{"formula": "MoSSe", "sg": "Cm", "case": "ε_biax = +1.5% in the (100) plane, all other strains zero", "xc": "GFN1-xTB (tight binding)", "remark": "doubtful: it relaxed to a cell whose proportions differ from the given one's by over 8%", "harmonic mean of the directional hole effective masses [m_0]": 1.276, "elastic strain energy [meV per atom]": 4.490, "direction-averaged in-plane stress σ_ip (positive for tension) [GPa]": 2.445}
{"formula": "MoSe2", "case": "ultrathin sheet, under an in-plane biaxial strain of +0.75%", "xc": "PBEsol", "harmonic mean of the directional hole effective masses [m_0]": 0.618, "elastic strain energy [meV per atom]": 1.377, "avg. in-plane σ_2D (tension > 0) [N/m]": 1.051}
{"formula": "BiSeBr", "sg": "Pnma", "xc": "r2SCAN+D4", "harmonic mean of the directional hole effective masses [m_0]": 0.882}
{"formula": "ordered Ga0.5Al0.5Sb0.25As0.75", "sg": "R3m", "xc": "PBEsol", "harmonic mean of the directional hole effective masses [m_0]": 0.093}
{"formula": "SnZnO2", "sg": "P4mm", "xc": "r2SCAN+D3(BJ)", "remark": "doubtful", "harmonic mean of the directional hole effective masses [m_0]": 1.105}
{"formula": "KAsO2", "sg": "R-3m", "xc": "RPBE", "harmonic mean of the directional hole effective masses [m_0]": 2.232}
{"formula": "NaLaHfTiO6", "sg": "F-43m", "xc": "PBE", "remark": "doubtful", "harmonic mean of the directional hole effective masses [m_0]": 1.445}
{"formula": "CsGeBrI2", "sg": "Cm", "xc": "r²SCAN", "harmonic mean of the directional hole effective masses [m_0]": 0.104}
{"formula": "CdZn3Te4", "sg": "P3m1", "case": "-1.2% biaxial strain in the (0001) plane", "xc": "LDA", "harmonic mean of the directional hole effective masses [m_0]": 0.212}
{"formula": "SnSi2O6", "sg": "C2", "xc": "WC", "harmonic mean of the directional hole effective masses [m_0]": 2.761}
{"formula": "hexagonal La2O3", "sg": "P-3m1", "case": "+1.6% biaxial strain in the (0001) plane", "xc": "LDA", "harmonic mean of the directional hole effective masses [m_0]": 1.771}
{"formula": "Ta2LuYO8", "sg": "P2", "xc": "PBE", "harmonic mean of the directional hole effective masses [m_0]": 1.808}
{"formula": "ordered Sc0.5In0.125Al0.375N", "sg": "C2/m", "case": "ε_[100] = +1%, uniaxial", "xc": "PBEsol", "harmonic mean of the directional hole effective masses [m_0]": 0.441}
{"formula": "zinc-blende GeC", "case": "under biaxial strain of -1.5% in the (110) plane", "xc": "GFN1-xTB (tight binding)", "harmonic mean of the directional hole effective masses [m_0]": 0.469, "elastic strain energy [meV per atom]": 6.388, "direction-averaged in-plane stress σ_ip (positive for tension) [GPa]": -5.610}
{"formula": "NbScSr2O6", "sg": "Pmm2", "xc": "PBEsol", "remark": "doubtful", "harmonic mean of the directional hole effective masses [m_0]": 1.450}
{"formula": "PbCsBrCl2 perovskite", "sg": "P4/mmm", "case": "ε_[001] = +1.5%, uniaxial", "xc": "r²SCAN", "harmonic mean of the directional hole effective masses [m_0]": 0.193}